At the r2SCAN+rVV10 level, the band of the bend of OH bonded to Si (mixed with the rock of CH3 bonded to N; antisymmetric N-C stretch of CH3 bonded to N; the highest in wavenumber of 3 such; one mode per cell) at the reacting site after the step O-H* + HfCp(NMe2)3 → O-Hf(C5H5)(NMe2)2* + HNMe2 on OH-terminated α-cristobalite SiO₂(101) with 4.9 single Si-OH groups per nm² (simulation cell of 1.6 nm²) (remark: the product may have lower forms) shows a relative contribution of the named vibration to the band of 49 %.
According to r2SCAN+rVV10, the band of the wag of SiH2 bonded to two O (mixed with the antisymmetric Si-O stretch of O bonded to Ga and Si; one mode per cell) at the reacting site after the step O-H* + O-SiH2(NEt2)* → (O)2SiH2* + HNEt2 (earlier: SiH2(NEt2)2 binds at O-H and loses NEt2 as HNEt2) on amorphous InGaZnO₄ surface carrying 6.9 × 10¹⁴ OH/cm² (simulation cell of 1.2 nm²) (remark: one small patch, and a learned potential made the glass; the product may have lower forms) has a relative contribution of the named vibration to the band of 54 %.
At the r2SCAN+rVV10 level, the band of the bend of NH bonded to two Si (mixed with the antisymmetric Si-N stretch of NH bonded to two Si; the higher in wavenumber of 2 such; one mode per cell) at the reacting site before the step N-H* + Hf(NMe2)4 → N-Hf(NMe2)3* + HNMe2 on amorphous Si₃N₄ surface terminated with 4.3 NH₂ and 4.3 NH groups per nm² (simulation cell of 1.2 nm²) (remark: one small patch, and a learned potential made the glass) shows a relative contribution of the named vibration to the band of 77 %.
According to r2SCAN+rVV10, the band of the Si-Si stretch of SiH3 bonded to Si (mixed with the motion of the slab's own bonds; one mode per cell) at the reacting site after the step SiH3CH3(g) → SiH3* + CH3* (at two bonded surface atoms (bare Si and bare Si)) on otherwise H-saturated Si(110) surface (simulation cell of 1.3 nm²) (remark: the product may have lower forms; less sure, as it couples to atoms that were held) has a relative contribution of the named vibration to the band of 67 %.
According to r2SCAN+rVV10, the band of the bend of OH bonded to two Hf (mixed with the symmetric Hf-O stretch of OH bonded to two Hf; the 5th highest in wavenumber of 5 such; 2 modes per cell) at the reacting site before the step O-H* + MoO2Cl2 → O-MoO2Cl* + HCl on amorphous HfO₂ surface carrying 6.7 × 10¹⁴ OH/cm² (simulation cell of 1.2 nm²) (remark: one small patch, and a learned potential made the glass; less sure, as it couples to atoms that were held) has a relative contribution of the named vibration to the band of 68 %.
At the r2SCAN+rVV10 level, the band of the in-plane vibration of H bonded to three Ru (mixed with the up-and-down vibration of H bonded to three Ru; the higher in wavenumber of 2 such; 3 modes per cell) at the reacting site after the step SiH3* → SiH2* + H* (earlier: SiH4 dissociates at its bond to H) on bare Ru(0001) surface (simulation cell of 1.0 nm²) (remark: other bonds also changed, which the equation doesn't show; the product may have lower forms) shows a relative contribution of the named vibration to the band of 76 %.